First-principles data

L1₂-ordered Pd3Ag by r²SCAN → Bader volume averaged over Pd sites 15.7 Å³, Bader volume averaged over Ag sites 14.8 Å³
KNa2Tl3I6 (space group C2/m) by r2SCAN+rVV10 → K 3p orbital occupancy per atom 6.0, band center ε_3p − E_VBM of occupied K states -13.07 eV, Tl 6s orbital occupancy per atom 2.0, band center ε_6s − E_VBM of occupied Tl states -4.06 eV, Tl 6p orbital occupancy per atom 0.9, I 5p orbital occupancy per atom 5.5
monoclinic Nb2V4Ga3C3 (space group C2/c) by r²SCAN → density of electronic states at εF 0.55 per eV per atom
hexagonal TaMoCo6 (space group P-6m2) by r²SCAN → log-log slope of magnetic moment versus volume 2.65, bulk modulus (K) 220 GPa
triclinic C10H12ClNO2 (space group P-1) by r2SCAN+rVV10 → effective electron mass at 15° to the [1−10] direction 2.8 mₑ, effective electron mass at 4° to the [110] direction 5.0 mₑ, electron effective mass along a direction 2° from the reciprocal axis c* 29 mₑ
trigonal KPbCeCl6 (space group P-31c) by r2SCAN+U shifted to the HSE06 gap → index of refraction at 589 nm for light polarized perpendicular to the c-axis 1.66, refractive index for 589 nm light polarised parallel to the c-axis 1.62
KSiBO4 (space group P31c) by r²SCAN → Bader volume averaged over K sites 17.4 Å³, Bader volume averaged over Si sites 2.7 Å³, Bader volume averaged over B sites 1.1 Å³, Bader volume averaged over O sites 14.9 Å³
BaSrSi (space group Pnma) by r²SCAN → elastic stiffness constant C44 18.1 GPa, elastic stiffness constant C55 16.3 GPa, elastic stiffness constant C66 21.3 GPa
triclinic PbInTiI6 (space group P1) by r2SCAN+U+rVV10 shifted to the HSE06 gap → calculated onset–gap separation (E_onset − E_gap) 0.03 eV, optical absorption edge at 10 μm⁻¹ (direct transitions only) 2.73 eV, coefficient of direct absorption for 589 nm light 4.6 per μm, theoretical maximum power conversion efficiency of a 0.5 μm thick solar cell from direct absorption 22.6 %
NaCuSbTe3 (space group P21/m), 121Sb Mössbauer spectrum by r2SCAN+rVV10 → Sb isomer shift relative to InSb -5.12 mm/s, electric quadrupole interaction parameter eQV_zz for antimony -1.60 mm/s, EFG tensor eigenvalue Vzz for Sb 3.64 ×10²¹ V/m², ηQ(Sb) 0.25
trigonal PbSmInBr6 (space group P-31c) by r2SCAN+rVV10 → E(VB) − E(VB−1) 0.00 eV
rhombohedral BaCu2Zn (space group R-3m) by r²SCAN → CIELAB lightness 82, a* (CIELAB colour) 2, CIE 1976 b* coordinate 6, C* 7
tetragonal Ca4AsNSe (space group I4mm) by r²SCAN → atomic volume 23 Å³ per atom
hexagonal Ba4Nb2O9 (space group P6_3/m) by HSE06 → calculated electronic band gap 5.2 eV
Nb5Rh4Cu (space group P4/mmm) by r²SCAN → maximum ρλ over the transport axes 11.9 ×10⁻¹⁶ Ω m²
rhombohedral LaAuSnS (space group R-3m) by r2SCAN+rVV10 → Au–Sn nearest-neighbor distance 2.71 Å, La–S nearest-neighbor distance 2.80 Å